tetragonal Ni₅InTe (P4/mmm, no. 123), neutral Te vacancy (V_Te), 28-atom simulation cell | r2SCAN+SOC | near-Fermi-level density of states (DOS, window half-width ≈ 0.4 eV) 0.885 states/eV per atom
hexagonal RuO₃ (P6₃22, no. 182), P on the O site (P_O), 1 out of 18 | OFR2 | near-Fermi-level density of states (DOS, window half-width ≈ 0.4 eV) 0.500 states/eV per atom